| Compound | Space group | Functional | Position of the reflectivity dip [nm] | Reflectance at the local minimum of the reflection spectrum [%] |
|---|---|---|---|---|
| hexagonal Ti3BBi | P63/mmc | DFT (r2SCAN) | 520 | 38 |
| orthorhombic barium strontium copper arsenide BaSrCu2As4 | Amm2 | DFT (r2SCAN) | 440 | 33 |
| tetragonal terbium boride TbB4 | P4/mbm | DFT (r2SCAN) | 520 | 30 |
| rhombohedral Sc-Pd-Pt-Ag compound Sc4PdPt2Ag | R-3m | DFT (r2SCAN) | 450 | 21 |